Simulation summary

K$_{2}$MgTe$_{2}$ in Ibam, no. 72 by r2SCAN+rVV10 -> energy of formation -1.23 eV per atom
Cs$_{3}$Y$_{2}$PuSe$_{6}$ in C2/m, no. 12 by r2SCAN+rVV10 -> energy of formation -1.97 eV per atom
MnUI$_{6}$ in P-31m, no. 162 by r2SCAN+U+rVV10 -> energy of formation -0.97 eV per atom
BaAg$_{2}$SiF$_{8}$ in P2/m, no. 10 by r2SCAN -> energy of formation -2.85 eV per atom
TiPd$_{4}$Au$_{5}$ in P-1, no. 2 by r2SCAN -> energy of formation -0.28 eV per atom
Li$_{2}$S in Pnma, no. 62 by r2SCAN -> energy of formation -1.45 eV per atom [expt.: Li2S (Fm-3m): formation enthalpy = -441 kJ/mol, or -1.52 eV/atom (298 K)]
Ba$_{2}$SrAg in Cmcm, no. 63 by r2SCAN -> energy of formation -0.13 eV per atom
NiCo2O4 in Imma by r2SCAN+U -> energy of formation -1.20 eV per atom
TiTaN2 in P4/mmm by r2SCAN -> energy of formation -1.50 eV per atom
PaPu$_{2}$F$_{11}$ in Ibam, no. 72 by r2SCAN+U -> energy of formation -4.07 eV per atom
Sm$_{3}$Pt$_{7}$Sb$_{4}$ in C2/m, no. 12 by r2SCAN -> energy of formation -0.97 eV per atom
KPu$_{2}$Br$_{8}$ in P-1, no. 2 by r2SCAN+U -> energy of formation -1.79 eV per atom